Ag2CuSiSTe3 (space group #8) | DFT (r2SCAN) | mean distance between the copper site and the 3 closest atoms: 2.473 Å
Sc2CuC2 (space group #12) | DFT (r2SCAN) | mean distance between the copper site and the 3 closest atoms: 1.996 Å